Computed values

r2SCAN+rVV10//rev-vdW-DF2 predicts that the reaction HI* + Cl* → HCl* + I* on Mo(110) precovered with 8.9 Cl per nm² (slab area 1.12 × 10⁻¹⁴ cm² per cell) (remark: the same calculation in rev-vdW-DF2 missed its lab check on clean surfaces' barriers; the layer rearranges into a higher form than its reference, and a lower one may exist) has a reverse activation barrier from the separately adsorbed products of 0.92 eV.
optB88-vdW//rev-vdW-DF2 predicts that the reaction CNH* → NH* + C* on Rh(111) precovered with 4.0 C per nm² (1.01 nm² cell) (remark: the same calculation in rev-vdW-DF2 missed its lab check on clean surfaces' barriers; the layer rearranges into a higher form than its reference, and a lower one may exist; the barrier may be too high, as the path starts above the reactants' lowest state) has a reverse activation barrier from the separately adsorbed products of 1.61 eV.
r2SCAN+rVV10//rev-vdW-DF2 predicts that the reaction RuF* → Ru* + F* on Ru(0001) precovered with 7.9 SiF per nm² (slab area 1.02 × 10⁻¹⁴ cm² per cell) (remark: the same calculation in rev-vdW-DF2 missed its lab check on clean surfaces' barriers; the layer has a lower arrangement that the search missed; the barrier may be too high, as the path starts above the reactants' lowest state; counts from the reactant's rearranged layer; the top may be too high, as its layer is in a higher form than the reactant's; the search may have missed a lower arrangement of the layer; a lower path, on which other bonds change too, may exist) has a reverse activation barrier from the separately adsorbed products of 1.79 eV and an energy of the transition state less that on the clean surface, both relative to the gas of 1.27 eV.
rev-vdW-DF2 predicts that AlH(CH3)2* → AlH(CH3)* + CH3* on acac-precovered, Al-terminated θ-CuAl2(001) (2.2 acac/nm²) (1.83 nm² cell, acac: acetylacetonate) (remark: this method missed its lab check on clean surfaces' barriers; the surface itself rearranges; the layer rearranges into a higher form than its reference, and a lower one may exist; the layer has a lower arrangement that the search missed; counts from the reactant's rearranged layer) has a reverse activation barrier from the separately adsorbed products of 0.39 eV.
RPBE//rev-vdW-DF2 gives the reaction H2* → 2 H* on Al-terminated RuAl(100) precovered with 7.4 Al per nm² (slab area 1.07 × 10⁻¹⁴ cm² per cell) a reverse activation barrier from the separately adsorbed products of 0.48 eV, an energy of the transition state relative to the gas-phase reactant of 0.83 eV and an energy of the transition state less that on the clean surface, both relative to the gas of -0.16 eV.
r2SCAN+rVV10//rev-vdW-DF2 gives the reaction CH2* → CH* + H* on Ir(111) precovered with 5.8 I per nm² (1.03 nm² cell) (remark: the same calculation in rev-vdW-DF2 missed its lab check on clean surfaces' barriers; the saddle is mainly another motion than the bond's breaking) a reverse activation barrier from the separately adsorbed products of 0.86 eV.
optB88-vdW//rev-vdW-DF2 gives the decomposition of SiHCl3* to SiCl3* + H* over silicon-terminated tetragonal MoSi2(112) with preadsorbed oxygen (12.1 atoms/nm²) (slab area 1.24 × 10⁻¹⁴ cm² per cell) (remark: the same calculation in rev-vdW-DF2 missed its lab check on clean surfaces' barriers; the surface itself rearranges; the layer rearranges into a lower form than its reference; the layer has a lower arrangement that the search missed; may include a further rebuilding of the surface; only an estimate, as no saddle converged) a reverse activation barrier from the separately adsorbed products of 1.23 eV.
rev-vdW-DF2 predicts that SiH4(ad) → SiH3(ad) + H(ad) on Co/Si-terminated CoSi(100) precovered with 20.5 × 10¹⁴ Co atoms/cm² (slab area 1.17 × 10⁻¹⁴ cm² per cell) (remark: this method missed its lab check on clean surfaces' barriers; an adsorbed state may be short-lived; the barrier may be too low, as DFT didn't follow the whole path) has a reverse activation barrier from the separately adsorbed products of 1.07 eV.
rev-vdW-DF2 predicts that the reaction SiH2Cl2* → SiH2Cl* + Cl* on Si-terminated C54-TiSi2(111) precovered with 3.7 N(CH3)2 per nm² (1.36 nm² cell) (remark: this method missed its lab check on clean surfaces' barriers; the layer rearranges into a higher form than its reference, and a lower one may exist) has a reverse activation barrier from the separately adsorbed products of 0.97 eV and an energy of the transition state relative to the gas-phase reactant of 0.64 eV.
RPBE//rev-vdW-DF2 predicts that the reaction NH* + O* → OH* + N* on Si-terminated CoSi2(111) precovered with 5.4 SiCl per nm² (slab area 1.12 × 10⁻¹⁴ cm² per cell) (remark: the products may have a lower form, or attract; only an estimate, as no saddle converged; the top lies below the separated reactants or products) has a reverse activation barrier from the separately adsorbed products of -0.17 eV.